Calculated properties

clean α-Al<sub>2</sub>O<sub>3</sub>(0001) surface with an adsorbed In_5 cluster, unreacted with the surface by rev-vdW-DF2 (remark: the same calculation in r2SCAN+rVV10 missed its lab check; the flat form isn't level) -> energy of the heaped or upright form less the flat-lying form 0.61 eV